DFT results

Compound & Symmetry & Functional & Remark & Calculated lowest direct bandgap [eV] \\
\hline
C26H39Cl2DyN2O4 & C2 & HSE06 & 4f levels left out & 4.02 \\
cesium neptunium sulfide Cs$_{2}$Np$_{2}$S$_{5}$ & Cmce & HSE06 & - & 0.84 \\